Calculated properties

| crystal | symmetry | system | functional | average outward displacement of the defect's nearest neighbors [angstrom] | largest displacement of a host atom [angstrom] |
|---|---|---|---|---|---|
| Co2AuAgSn4 intermetallic | P2/m | neutral Ag vacancy (V_Ag), 32-atom cell | r2SCAN | -0.052 | 0.098 |